We ran HSE on the Ga vacancy plus 3 H near the interface of Al₂SiO₅ on GaN(0001) (3.5 Å into the GaN from interface 1, the Ga face, (0001), of GaN against Al2SiO5) (remark: one site in one model; the defect moves or rebonds away from this site; includes a wider rearrangement of the stack; an unsure charge correction; its depth differs with its charge; not checked against measurements) and found that its binding energy (positive if bound) relative to 3 separate atoms of interstitial H 5.1 Å into the GaN (Fermi level at the VBM of GaN) is 4.02 eV.
When an O atom (bonded to 3 Ga; 3.17 Å from the defect) at an O vacancy with one H 3.2 Å away (charge -1; as H on metal; the missing O was bonded to 3 Ga; the metals nearest to the vacant site are Ga at 1.6 Å, In at 1.8 Å, Ga at 2.1 Å, Ga at 3.1 Å and Ga at 3.4 Å) in non-crystalline In-Ga oxide of metal composition In:Ga = 1:5 is calculated with LAK on r2SCAN geometries (remark: such values missed their lab check; a learned potential made the glass; metals trap two of the electrons, and in HSE06 such forms are almost never as stable as charge +1), the quadrupole coupling C_Q of ¹⁷O is 5.79 MHz.
When the Ag_Si defect in β-SiC (3C polytype, charge 0, spin 3/2, about Td symmetry, nucleus: Si with 4 C at 1.88 to 1.89 Å, 5.34 Å from the atom with the most spin, mean of 12 alike) is calculated with HSE (remark: the isotropic part lacks core polarization), the principal ²⁹Si hyperfine value (smallest in size) is 0.43 MHz, the principal ²⁹Si hyperfine value (middle in size) is 0.79 MHz and the principal ²⁹Si hyperfine value (largest in size) is 0.86 MHz.
We ran ωB97X-D3(BJ) on gaseous NiMe2(cod)⁻ (doublet, anion of: (1,5-cyclooctadiene)dimethylnickel) and found that its Hirshfeld charge on the Ni atom is 0.14 e, its Hirshfeld charge on each methyl ligand is -0.39 e, its Hirshfeld charge on the 1,5-cyclooctadiene ligand is -0.37 e, its Hirshfeld spin population on the Ni atom is 1.04, its Hirshfeld spin population on each methyl ligand is 0.01 and its Hirshfeld spin population on the 1,5-cyclooctadiene ligand is -0.07.